(103) V<sub>2</sub>ThSi<sub>2</sub> surface (space group I4/mmm)
functional: DFT (r2SCAN)
surface energy σ: 1.69 J/m2

BaHgO2 (space group R-3m)
functional: hybrid DFT (HSE06)
calculated smallest direct gap: 3.99 eV